Simulation summary

| Crystal | Space group | Case | Functional | Remark | Result |
|---|---|---|---|---|---|
| In1 Ru4 Sc5 | P4/mmm, #123 | (101) face, slab thickness = 6.3 Å | vdW-DF2 | doubtful | density of electronic states g(E) within roughly 0.2 eV on either side of the Fermi level 0.758 states/eV per atom |
| Al1 Au3 Pd1 | C2/m, #12 | neutral palladium on the gold site (Pd(Au)) (next to 4 Al, 8 Au and 1 Pd), 30 atoms/cell | r2SCAN | - | mean radial displacement of the defect's first coordination shell (positive outward) -0.026 Å; maximum change in position of a host atom 0.057 Å |
| Cd1 Hg2 S3 | Cm, #8 | neutral mercury vacancy (V(Hg)), 30 atoms/cell | PBEsol | - | mean radial displacement of the defect's first coordination shell (positive outward) -0.168 Å; maximum change in position of a host atom 0.175 Å |
| Cu3Ga3Se2Te4 | C2 | - | r2SCAN+rVV10 | - | calculated widest band gap in the vicinity of the Fermi level 0.597 eV; calculated energy separation between the highest filled and lowest empty states 0.597 eV |
| ScIrO4 | P21/c | (001) surface, 3.5 Å film | r2SCAN+rVV10 | - | E_vac − E_CBM 5.57 eV |
| Ba2 Bi2 Ge1 | C2/m, #12 | (010) face, slab thickness = 4.6 Å | HSE06 | - | work function φ 3.02 eV |
| C1 Ge1 V2 | R3m, #160 | (112̄0) face, slab thickness = 8.8 Å | PBEsol | - | work function φ 4.03 eV |
| As1 Bi1 Mn1 O5 | P1̄, #2 | - | GW (G₀W₀@r2SCAN) | - | calculated widest band gap in the vicinity of the Fermi level 3.809 eV; calculated energy separation between the highest filled and lowest empty states 3.809 eV |